Computed values

Compound & System & Theory & Remark & Result \\
\hline
hydroxylated α-Al2O3(0001) with 15.3 bridging OH per nm² & reaction O-H* + Sn(iPr)(NMe2)3 → O-Sn(iPr)(NMe2)2* + HNMe2 (first ligand exchange), cell area 1.37 nm² & r2SCAN+rVV10 & the saddle may be that of another motion; charges from the smooth valence density & Bader charge of the reacting H atom at the transition state 0.59 e; Bader charge of the reacting Sn atom at the transition state 1.88 e; Bader charge of the reacting N atom at the transition state -1.25 e \\
hydroxylated m-HfO2 ((-111)) with surface densities of 2.3 terminal OH, 2.3 bridging OH and 2.3 H2O per nm² & reaction O-H* + Ta(NMe2)5 → O-Ta(NMe2)4* + HNMe2 (first ligand exchange), 1.31 nm² supercell & r2SCAN+rVV10 & - & Bader charge of the reacting H atom at the transition state 0.60 e; Bader charge of the reacting Ta atom at the transition state 2.73 e; Bader charge of the reacting N atom at the transition state -1.22 e \\
otherwise H-terminated diamond(001)-(2×1) surface & reaction H(g) + CH3* → CH4(g) (abstraction by a radical) at a surface C atom, neighbouring C atom carrying H, lateral cell area 1.01 nm² & r2SCAN+rVV10 & - & Bader charge of the reacting H atom at the transition state -0.09 e \\